DFT results

Pt₅NiFe₂ (#139); DFT-PBEsol; magnetic moment 1.12 μB per atom